First-principles data

crystal  case  theory  remark  result
wurtzite AlN with 33.3% Ga on the cation sublattice  fully relaxed Al<sub>32</sub>Ga<sub>16</sub>N<sub>48</sub> supercell, one special quasi-random structure  r2SCAN  -  open-circuit LA velocity along c, v<sub>L</sub>^D 9.84 km s⁻¹
TiN(111) surface with a full O monolayer at bulk-continuation N sites, one in three O present as O-H  reaction O-[C5H13O2Si]* + HfCl4 → O-HfCl3* + [C5H13O2Si]Cl at a full inhibitor layer of trimethoxy(propyl)silane (bound by Si(nPr)(OMe)3 + H* → SiC5H13O2* + CH4O; 1.8 per nm²), 1.62 nm² supercell, gas pressure 10 Pa  transition-state theory on rev-vdW-DF2//r2SCAN+rVV10  not checked against measurements; from a constrained structure, not a true saddle; with estimated vibrations  log10 of the forward rate constant from the adsorbed state (s⁻¹) at 250 °C -27.6
InAs  Al-for-In substitution (AlIn), charge state 0, 1×10²⁰ defects per cm³  r2SCAN + T-matrix and Boltzmann transport  this method missed its lab check; the host's gap nearly or wholly closes in this functional  mean defect-induced phonon scattering rate at 0.5 THz 0.050 ns⁻¹; mean defect-induced phonon scattering rate at 1 THz 1.3 ns⁻¹; mean defect-induced phonon scattering rate at 1.5 THz 14 ns⁻¹; mean defect-induced phonon scattering rate at 2 THz 58 ns⁻¹
a free-standing (101) film of 5 cation layers cut from polar orthorhombic (Pca21) ZrO2  polar axis c, bare, faces named by its polarization as cut  HSE06 on r2SCAN+rVV10 geometries  not checked against measurements; the film left that phase as it relaxed, and what it became depends on the search; the k-mesh can miss a band edge  ionisation energy of the positively polarised face 7.34 eV; IP (P⁻ surface) 7.34 eV; electron affinity (EA) on the face with positive polarisation charge 2.13 eV; electron affinity (negative polarization face) 2.13 eV; calculated E<sub>gap</sub> (counting any surface states) 5.21 eV